PBE0@PBE gives an Al<sub>2</sub>As<sub>3</sub>Ga(11-20) slab in P3m1, No. 156 (film thickness 6.0 Å) a conduction band minimum below the vacuum level of 4.5 eV.